Simulation summary

Cd2SePo (I-42d, No. 122) | DFT-PBEsol | B_0 43 GPa
NiCu2Al (P4/mmm, No. 123) | HSE03 | B_0 148 GPa
V2OH4 (C2/m, No. 12) | DFT-PBEsol | B_0 154 GPa
YTaN2O (Ima2, No. 46) | MACE-MPA-0+D3(BJ) (machine-learned potential) | B_0 229 GPa
Ba2Zn6In (P-3m1) | SevenNet-l3i5 (machine-learned potential) | B_0 36 GPa
Sr3PtAl2InSn2 (Amm2, No. 38) | MACE-MPA-0 (machine-learned potential) | B_0 48 GPa
Cd2Hg8SeS3Te6 (Pm, No. 6) | PET-MAD-S 1.6 (machine-learned potential) | B_0 41 GPa
Mg4PdAl (I422, No. 97) | DFT-PBEsol | B_0 61 GPa
LaVN2 (P3121, No. 152) | PET-OMat-S (machine-learned potential) | B_0 128 GPa
Ca6Cu2N4SO (I4/mmm, No. 139) | MACE-MPA-0 (machine-learned potential) | B_0 78 GPa
TiCo2Pt (P4/mmm, No. 123) | MACE-MPA-0 (machine-learned potential) | B_0 222 GPa
Mo6CoRh (Pm-3) | DFT-r2SCAN | B_0 268 GPa
LaIrGeN (P4/nmm, No. 129) | DFT-PBEsol | B_0 157 GPa
MnFe2Ni2 (R-3m) | DFT-PBEsol | B_0 197 GPa
NbMo3WAl (Cm, No. 8) | PET-OMat-S (machine-learned potential) | B_0 207 GPa
BeZn2Hg2Te5 (Pm, No. 6) | PET-OMAD-S (machine-learned potential) | B_0 46 GPa